DFT results

Formula  Space group  System  Functional  Remark  Hole mass (harmonic mean over directions) [m_e]
Cs$_4$CdPb$_3$Br$_{12}$  Im$\bar{3}$m  -1.2% biaxial strain in the (001) plane  PBEsol  doubtful  0.275